[r2SCAN+rVV10] hydroxylated (101) face of α-cristobalite SiO2 with 4.9 OH nm⁻² present as single silanols, band of the Si-O stretch of O bonded to Mo and Si (one mode per cell) at the reacting site after the step O-MoOCl3* + H2O → O-MoOCl2(OH)* + HCl (earlier: MoOCl4 binds at O-H and loses Cl as HCl), 1.6 nm² cell (remark: such values missed their lab check in r2SCAN+rVV10; the product may have lower forms): harmonic wavenumber = 997 cm^-1
[GGA-PBEsol] pristine Mo(110), band of the Mo-O stretch of O bonded to Mo (one mode per cell) at the reacting site after the step MoOCl4 → MoOCl3* + Cl*, 1.1 nm² cell (remark: such values missed their lab check in r2SCAN+rVV10; the product may have lower forms): harmonic wavenumber = 929 cm^-1
[r2SCAN+rVV10] amorphous Si3N4 with 4.3 NH2/nm² and 4.3 NH/nm², loss peak (mostly the scissor of NH2 bonded to Si) in the infrared difference spectrum (after less before, reacting groups only, field normal to the surface, 20 cm-1 line width) of the step N-H* + HfCl4 → N-HfCl3* + HCl, 1.2 nm² cell (remark: such values missed their lab check in r2SCAN+rVV10; one small patch, and a learned potential made the glass; the product may have lower forms): harmonic wavenumber = 1572 cm^-1
[PBEsol at r2SCAN's lattice] 4H-SiC, scandium on the silicon site adjacent to phosphorus on the silicon site, 4H polytype, charge +1, C1 symmetry, local vibrational mode: the only one, mostly of atoms other than the defect's P, in a phonon gap (remark: its lab check passed, but had no case like this): harmonic wavenumber = 656 cm^-1
[RPBE at r2SCAN's lattice] hexagonal La2O3 (space group P-3m1), carbon on the lanthanum site, charge +1, at a 4-fold site of O, 4-fold site of O and a 4-fold site of O, C1 symmetry, local vibrational mode: the highest of 6 (remark: its lab check passed, but had no case like this; the structure may be metastable in r2SCAN): harmonic wavenumber = 1313 cm^-1
[rev-vdW-DF2] Ge(100)-p(2×2) (clean, buckled dimers), band of the antisymmetric Si-C stretch of CH3 bonded to Si (mixed with the rock of CH3 bonded to Si; one mode per cell) at the reacting site after the step SiMe3(NMe2) → SiMe3* + NMe2*, 1.3 nm² cell (remark: the product may have lower forms): harmonic wavenumber = 683 cm^-1
[r²SCAN] ordered Hf0.5Zr0.5O2 (space group Pc), silicon on the hafnium site adjacent to magnesium on the hafnium site, polar orthorhombic phase, Hf and Zr in alternate (001) planes, charge -2, C1 symmetry, local vibrational mode: the 3rd highest of 3, mostly of atoms other than the defect's Si (remark: its lab check passed, but had no case like this): harmonic wavenumber = 846 cm^-1, harmonic frequency with the defect's ²⁸Si replaced by ³⁰Si = 845 cm^-1, ω_harm (¹⁶O→¹⁸O, one O at 1.65 Å from defect Si) = 823 cm^-1
[r2SCAN+rVV10] pristine Si(001)(2×1), band of the Si-O stretch of OH bonded to Si (mixed with the motion of the slab's own bonds; bend of OH bonded to Si; one mode per cell) at the reacting site after the step H2O(g) → OH* + H* (at the two atoms of one dimer (bare Si and bare Ge)), 2.4 nm² cell (remark: the product may have lower forms): harmonic wavenumber = 888 cm^-1, ω_harm (D in place of H) = 846 cm^-1
[rev-vdW-DF2] hydroxylated monoclinic HfO2(-111) slab carrying 2.3 bridging and 2.3 terminal OH groups per square nanometer, band of the Hf-O stretch of OH bonded to two Hf (one mode per cell) at the reacting site after the step O-MoF5* + H2O → O-MoF4(OH)* + HF (earlier: MoF6 binds at O-H and loses F as HF), 1.3 nm² cell (remark: such values missed their lab check in r2SCAN+rVV10; other bonds also changed, which the equation doesn't show; the product may have lower forms; less sure, as it couples to atoms that were held): harmonic wavenumber = 488 cm^-1
[GGA-PBEsol] Ir(111) with 0.25 ML of O in fcc hollows, (2×2), band of the C-C stretch of CH bonded to two C and Ru (mixed with the bend of CH bonded to two C and Ru; C-C stretch of CH2 bonded to two C; the 3rd highest in wavenumber of 4 such; one mode per cell) at the reacting site after the step Ru(EtCp)2 → C14H17Ru* + H* (Ru(EtCp)2 dissociates at a C-H bond of an ethyl's CH3), 1.0 nm² cell (remark: such values missed their lab check in r2SCAN+rVV10; the product may have lower forms): harmonic wavenumber = 1202 cm^-1
[GGA-PBEsol] bare W(110), band of the symmetric Ru-C stretch of CH bonded to two C and Ru (mixed with the symmetric W-Ru stretch of Ru bonded to five C and four W; one mode per cell) at the reacting site after the step RuCp2 → Ru(C5H5)* + C5H5*, 1.1 nm² cell (remark: such values missed their lab check in r2SCAN+rVV10; the product may have lower forms): harmonic wavenumber = 317 cm^-1
[GGA-PBEsol] pristine Ru(0001), band of the antisymmetric Mo-F stretch of F bonded to Mo and Ru (the higher in wavenumber of 2 such; one mode per cell) at the reacting site after the step MoF6 → MoF5* + F*, 1.0 nm² cell (remark: such values missed their lab check in r2SCAN+rVV10; the product may have lower forms): harmonic wavenumber = 456 cm^-1